DFT results

We ran WC on Ta2S5 (space group I4/mmm) (remark: without LO-TO splitting) and found that its maximum zone-center phonon frequency (no LO-TO splitting) is 541 cm-1.
We ran PBE on TaNb<sub>2</sub>P<sub>3</sub> (space group Cm) (remark: without LO-TO splitting) and found that its maximum zone-center phonon frequency (no LO-TO splitting) is 406 cm-1.